[DFT (r2SCAN)] MgCuSi (space group #12): R at λ = 450 nm = 54 %, R at λ = 550 nm = 53 %, R at λ = 633 nm = 52 %, R at λ = 650 nm = 53 %
[DFT (r2SCAN)] La₂PdGa₇ (space group #115): R at λ = 450 nm = 59 %, R at λ = 550 nm = 63 %, R at λ = 633 nm = 65 %, R at λ = 650 nm = 65 %
[DFT (r2SCAN)] Sc₃CoB₇ (space group #63): R at λ = 450 nm = 45 %, R at λ = 550 nm = 42 %, R at λ = 633 nm = 42 %, R at λ = 650 nm = 42 %
[DFT (r2SCAN)] Pd₂Cu₅Ag (space group #139): R at λ = 450 nm = 55 %, R at λ = 550 nm = 61 %, R at λ = 633 nm = 66 %, R at λ = 650 nm = 66 %
[DFT (r2SCAN)] Y₃IrPdAgIn₃ (space group #174): R at λ = 450 nm = 47 %, R at λ = 550 nm = 52 %, R at λ = 633 nm = 55 %, R at λ = 650 nm = 55 %
[r2SCAN+rVV10] BaYPdTe₃ (space group #63): R at λ = 450 nm = 38 %, R at λ = 550 nm = 27 %, R at λ = 633 nm = 26 %, R at λ = 650 nm = 25 %
[DFT (r2SCAN)] Ba2IrCuGa6 (space group R-3m): R at λ = 450 nm = 54 %, R at λ = 550 nm = 57 %, R at λ = 633 nm = 53 %, R at λ = 650 nm = 52 %
[r2SCAN+rVV10] KGe₂Cl₆ (space group #12): R at λ = 450 nm = 17 %, R at λ = 550 nm = 37 %, R at λ = 633 nm = 38 %, R at λ = 650 nm = 38 %